Calculated properties

At the r²SCAN level, Ti2Pt2InAl (space group P-6m2) shows a density of states at the Fermi level of 0.54 per eV per atom.
According to r²SCAN+rVV10 shifted to the HSE06 gap, Rb2SrI3Br (space group Immm) has a static index of refraction (electronic only) of 1.71, a high-frequency relative permittivity of 2.94, an index of refraction at 589 nm of 1.75, a birefringence Δn at long wavelengths of 0.025, a birefringence at 589 nm of 0.029 and a Vd of 26.
At the r²SCAN+rVV10 level, GaAuBa2P (space group P21/m, monoclinic) shows an average Bader volume of Ba of 28.8 Å³, an average Bader volume of Au of 35.2 Å³, an average Bader volume of Ga of 19.3 Å³ and an average Bader volume of P of 37.6 Å³.
According to r²SCAN, InAu5Ca (space group I-4m2, tetragonal) has an unscreened free-electron (Drude) plasma energy of 4.91 eV, a lowest bare plasma energy over all polarisations of 4.62 eV, a plasmonic quality factor −ε1/ε2 at 633 nm of 0.51, a total solar absorptance of an opaque surface of 31 %, a daylight transmittance of a 10 nm film of 28 % and an energy width ΔE of the hyperbolic window of 0.00 eV.
According to r²SCAN shifted to the HSE06 gap, Li6HoB3O9 (space group P21/c, monoclinic) has a static index of refraction (electronic only) of 1.62, a high-frequency relative permittivity of 2.61, an index of refraction at 589 nm of 1.63, a birefringence Δn at long wavelengths of 0.055, a birefringence at 589 nm of 0.056 and a Vd of 68.
According to r²SCAN, AuAg2Mg (space group I-4m2, tetragonal) has a density of states at the Fermi level of 0.27 per eV per atom.
At the r²SCAN level, TiMgSc2N (space group P4/mmm, tetragonal) shows an incompressibility of 111 GPa.
According to r²SCAN, La5Mg8Ge8 (space group C2/m) has an unscreened plasma frequency of 1.45 eV, a r.m.s. Fermi speed of 2.73 ×10⁵ m/s, a product of electrical resistivity ρ and carrier mean free path λ of 69.7 ×10⁻¹⁶ Ω m², a minimum plasma frequency of 1.00 eV, a maximum plasma frequency of 2.01 eV and a resistivity–mean free path product along the best axis of 40.5 ×10⁻¹⁶ Ω m².
According to r²SCAN+rVV10, Cr3Tl2Te6 (space group C2/m, monoclinic) has a volume of 29.4 A^3/atom.
At the r²SCAN level, LaCrRuP2 (space group I-4m2) shows a Vzz at the La nucleus of -4.80 ×10²¹ V/m², a La quadrupolar asymmetry parameter ηQ of 0.00, a magnitude of CQ(La) of 23.9 MHz, a highest ν_NQR(La) of 5.12 MHz, a Vzz at the Cr nucleus of 2.36 ×10²¹ V/m² and a Cr quadrupolar asymmetry parameter ηQ of 0.00.
At the r²SCAN+rVV10 level, Hf2CuCs3Te10 (space group P-1, triclinic) shows a Cu–Te nearest-neighbor distance of 2.55 angstrom, a shortest Te–Te distance of 2.80 angstrom, a Cu–Hf nearest-neighbor distance of 2.84 angstrom, a Hf–Te nearest-neighbor distance of 2.84 angstrom, a Cs–Cu nearest-neighbor distance of 3.71 angstrom and a Cs–Te nearest-neighbor distance of 3.71 angstrom.
According to r²SCAN, Sr2CaPd7Pt2 (space group R-3m) has a magnetization M of 0.07 Bohr magnetons per atom.